With r²SCAN+rVV10, we obtain for a film of cubic Mo$_{3}$Si(111) on tetragonal Sn(101) a work of separation per unit area of 3.09 J/m², a minimum interfacial distance of 2.72 Å and a contact potential difference Φ(Mo$_{3}$Si) − Φ(Sn) of 0.0643 eV. Calculations on the Pt(111)/1L-antimonene junction with r²SCAN+rVV10 yield an unrelaxed work of separation W$_{sep}$ of 2.00 J/m², a vertical distance between the monolayer and the surface of 2.29 Å, a work function Φ of the contact of 5.82 eV and a vacuum-level shift ΔE$_{vac}$ upon sheet adsorption of -1.28 eV.